Calculated properties

* ZnP2 (space group Pna21), (100) surface, 18.4 Å film: HISS CBM depth below vacuum 3.20 eV
* Cs2SiH6 (space group P-3m1, No. 164), (11-20) surface plane, film thickness 5.7 Å: DFT-r2SCAN CBM depth below vacuum 1.28 eV
* InGaPAs (space group Pmm2, No. 25), (010) surface plane, film thickness 14.2 Å: HISS CBM depth below vacuum 4.14 eV
* YScAl2N4 (space group R3m, No. 160), (11-20) surface plane, film thickness 7.8 Å: vdW-DF3-opt1 CBM depth below vacuum 2.74 eV
* Sr3SiCl2 (space group Immm, No. 71), (100) surface plane, film thickness 12.2 Å: r2SCAN+D3(BJ) CBM depth below vacuum 1.97 eV
* BaBePH (space group P3m1, No. 156), (11-20) surface plane, film thickness 9.9 Å: rVV10+SOC CBM depth below vacuum 2.47 eV
* MgPbS2 (space group R-3m, No. 166), (11-20) surface plane, film thickness 5.8 Å: DFT-HSE06 CBM depth below vacuum 3.68 eV
* Bi4SeTe5 (space group C2/m), (010) surface, 8.7 Å film: mBEEF CBM depth below vacuum 4.93 eV
* ordered Sr0.8Ca0.2Te (space group I4/mmm, No. 139), (110) surface plane, film thickness 6.6 Å: DFT-PBEsol CBM depth below vacuum 2.76 eV
* GaAlNAs (space group P2221, No. 17), (110) surface plane, film thickness 3.6 Å: DFT-PBEsol CBM depth below vacuum 3.41 eV
* InAl2PSb2 (space group P3m1, No. 156), (11-20) surface plane, film thickness 6.4 Å: DFT-HSE06 CBM depth below vacuum 4.60 eV
* MgI2 (space group P3m1, No. 156), isolated sheet, 2L: HSE06+D3 CBM depth below vacuum 2.53 eV
* FrTlCl3 (space group Fm-3m, No. 225), (110) surface plane, film thickness 7.8 Å: DFT-r2SCAN CBM depth below vacuum 4.40 eV
* CsO3 (space group P21/c, No. 14), (100) surface plane, film thickness 11.6 Å: DFT-r2SCAN CBM depth below vacuum 3.60 eV
* BaRuIrGe2 (space group I-4m2, No. 119), (100) surface plane, film thickness 8.5 Å: HISS CBM depth below vacuum 3.68 eV
* LiTl2GaF6 (space group P-3m1, No. 164), (11-20) surface plane, film thickness 8.8 Å: HSEsol CBM depth below vacuum 2.15 eV